DFT results

Ru (space group P6₃/mmc), kink site along the close-packed step edges (alternately A and B) on the (0001) face, no reconstruction, from the (1̄ 3 2̄ 18) vicinal surface with 8.4 Å wide terraces and a kink-kink distance of 6.7 Å, average of A- and B-type steps; GGA-PBEsol (remark: the same calculation in r2SCAN+rVV10 missed its lab check); kink energy 316 meV; estimated mean separation of thermally excited kinks (25 °C, independent-kink approximation) 30000 nm; estimated mean separation of thermally excited kinks (200 °C, independent-kink approximation) 310 nm; estimated mean separation of thermally excited kinks (400 °C, independent-kink approximation) 32 nm
Cu (space group Fm3̄m), kink site along the close-packed B step edge, with a triangular microfacet, on the (111) face, non-reconstructed (9 11 5) vicinal model, 6.3 Å between kinks, 7.3 Å terraces; LDA on rescaled PBEsol geometries (remark: the same calculation in r2SCAN+rVV10 missed its lab check; not converged with the slab's thickness or the k-mesh); kink energy 165 meV; estimated mean separation of thermally excited kinks (25 °C, independent-kink approximation) 78 nm; estimated mean separation of thermally excited kinks (200 °C, independent-kink approximation) 7.5 nm; estimated mean separation of thermally excited kinks (400 °C, independent-kink approximation) 2.4 nm
Mo (space group Im-3m), kink in the step along [1-11] on the (110) surface, unreconstructed, from the vicinal (17 14 -5) surface with kinks 11.7 Å apart and terraces 9.1 Å wide; GGA-PBEsol (remark: not checked against measurements; depends on the convention for the step's length, here its perpendicular projection); kink formation energy (of one of its two sorts of kink) 220 meV
Ag (space group Fm3̄m), kink in a step parallel to the [011] direction on the (100) facet, non-reconstructed (29 5̄ 3) vicinal model, 11.5 Å between kinks, 10.4 Å terraces; LDA on rescaled PBEsol geometries (remark: the same calculation in r2SCAN+rVV10 missed its lab check; not converged with the slab's thickness or the k-mesh); kink energy 107 meV; estimated mean separation of thermally excited kinks (25 °C, independent-kink approximation) 9.6 nm; estimated mean separation of thermally excited kinks (200 °C, independent-kink approximation) 2.3 nm; estimated mean separation of thermally excited kinks (400 °C, independent-kink approximation) 1.2 nm
Ir (space group Fm-3m), kink in the B step (close-packed, with a triangular microfacet) on the (111) surface, unreconstructed, from the vicinal (13 15 7) surface with kinks 9.5 Å apart and terraces 7.8 Å wide; r2SCAN+rVV10 on rescaled PBEsol geometries (remark: this method missed its lab check; not converged with the slab's thickness or the k-mesh); kink energy 352 meV; estimated mean separation of thermally excited kinks (25 °C, independent-kink approximation) 120000 nm; estimated mean separation of thermally excited kinks (200 °C, independent-kink approximation) 760 nm; estimated mean separation of thermally excited kinks (400 °C, independent-kink approximation) 59 nm